According to mBJ, cristobalite-type BAsO4 (I-4) (at 2.5 GPa) has a calculated smallest direct gap of 7.134 eV.
At the PBE level, cubic ordered K₀.₂₅Li₀.₇₅I (Pm3̄m, no. 221) shows a mean electron effective mass of 0.32 m_e.
According to r2SCAN, Cs2GeH6 (Fm-3m) has a density of 3.590 g/cm³, a mean distance to the nearest neighbour of 1.995 Å, a lattice constant a of 8.606 Å and a mean distance from the H site to its first shell of neighbours of 1.686 Å.
According to PBEsol, rhombohedral ordered Hf₀.₅Ti₀.₅N (R3m, no. 160) has an elastic Debye temperature of 462.2 K.